Computed values

formula	system	theory	remark	calculated mean energy of the majority-spin Zr d level in the gap (above the valence band edge) [eV]	calculated bottom of the majority-spin Zr d level in the gap (above the valence band edge) [eV]	calculated top of the majority-spin Zr d level in the gap (above the valence band edge) [eV]	filling of the majority-spin Zr d level in the gap [%]	share on Zr of the majority-spin Zr d level in the gap [%]
GaAs (space group F-43m) doped with 6.9×10²⁰ cm⁻³ Zr occupying 3.12% of the Ga sublattice	periodic charge-neutral doping, pristine r2SCAN lattice constants, SOC not included	TASK on r2SCAN geometries	not checked against measurements	1.42	1.34	1.53	50	70